elementary step C₂H₂* + O* → CHC* + OH* on Ru(10-15); r2SCAN+rVV10//rev-vdW-DF2 (remark: not checked against measurements); energy of reaction with all species adsorbed separately -0.14 eV
surface reaction MoO(acac)(ads) → Mo(acac)(ads) + O(ads) on Mo(111), acac: acetylacetonate; r2SCAN+rVV10//rev-vdW-DF2 (remark: this method puts whole depositions too far uphill); energy of reaction with all species adsorbed separately 0.31 eV